Computed values

With r2SCAN+U, we obtain for the (1 1 0) surface plane of orthorhombic SrCo(AsO4)(OH) (No. 19) (outermost layer O, subsurface O, Sr and AsO2) an on-site magnetic moment μ of the outermost Co atoms of 2.49 Bohr magnetons. Calculations on the (10-1) surface of V2S3 (P21/m) (ending in S over S and V) with r2SCAN meta-GGA yield an on-site magnetic moment μ of the outermost V atoms of 1.42 Bohr magnetons. Calculations on the (1 0 0) inverse spinel NiAl2O4 surface (No. 91) (outermost layer half a plane of Ni2O4, subsurface NiAl3O4) with r2SCAN+U yield an on-site magnetic moment μ of the outermost Ni atoms of 1.59 Bohr magnetons. Calculations on the (0001) rhombohedral RbYbS2 surface (No. 166) (outermost layer half a plane of Rb, subsurface S) with r2SCAN+rVV10 yield an on-site magnetic moment μ of the outermost Yb atoms of 0.76 Bohr magnetons. With r2SCAN meta-GGA, we obtain for the (1 0 0) orthorhombic EuSi6 surface (No. 63) (outermost layer EuSi6, subsurface EuSi6) an on-site magnetic moment μ of the outermost Eu atoms of 6.85 Bohr magnetons. Calculations on the (110) surface of YFe4Al8 (I4/mmm) (ending in half a plane of Fe over 2 Al) with r2SCAN meta-GGA yield an on-site magnetic moment μ of the outermost Fe atoms of 2.76 Bohr magnetons. Calculations on the (1 0 0) orthorhombic MoCoP surface (No. 62) (outermost layer Mo, subsurface Co) with r2SCAN meta-GGA yield an on-site magnetic moment μ of the outermost Co atoms of 0.58 Bohr magnetons. With r2SCAN meta-GGA, we obtain for the (1 0 0) cubic ScHfCoIr surface (No. 216) (outermost layer half a plane of CoIr, subsurface ScHf) an on-site magnetic moment μ of the outermost Co atoms of 1.33 Bohr magnetons. Calculations on the (11-20) rhombohedral Sr2RuIrO6 surface (No. 148) (outermost layer 2 O, subsurface O) with r2SCAN meta-GGA yield an on-site magnetic moment μ of the outermost Ru atoms of 1.26 Bohr magnetons and an on-site magnetic moment μ of the outermost Ir atoms of 0.64 Bohr magnetons. With r2SCAN meta-GGA, we obtain for the (1 1 -1) monoclinic SrRuO3 surface (No. 11) (outermost layer O, subsurface O) an on-site magnetic moment μ of the outermost O atoms of 0.08 Bohr magnetons and an on-site magnetic moment μ of the outermost Ru atoms of 0.49 Bohr magnetons. Calculations on the (1 1 0) cubic Sc3In surface (No. 221) (outermost layer half a plane of ScIn, subsurface 2 Sc) with r2SCAN meta-GGA yield an on-site magnetic moment μ of the outermost Sc atoms of 0.04 Bohr magnetons. Calculations on the (0 1 0) orthorhombic KBaFeO3 surface (No. 64) (outermost layer K, subsurface O) with r2SCAN+U yield an on-site magnetic moment μ of the outermost Fe atoms of 3.61 Bohr magnetons.